| Compound | Symmetry | Functional | Mean atomic volume [Å3/atom] |
|---|---|---|---|
| orthorhombic SnSi2O6 | #21 | rigid-ion Morse (force field) | 16.8 |